DFT results

According to ωB97M-V//ωB97X-D3(BJ), gaseous BCl2(NiPr2) (name: dichloro(diisopropylamino)borane) has a N 2p share of the orbital emptied by vertical ionization of 58 %, a C 2p share of the orbital emptied by vertical ionization of 17 %, a Cl 3p share of the orbital emptied by vertical ionization of 13 %, a B 2p share of the orbital emptied by vertical ionization of 6 % and a root-mean-square radius of the orbital emptied by vertical ionization of 1.8 Å.